- La6AsTe2 in P-62m: PBE theoretical bandgap 0.00 eV
- CsHgAs in P63/mmc: HSE06 theoretical bandgap 0.00 eV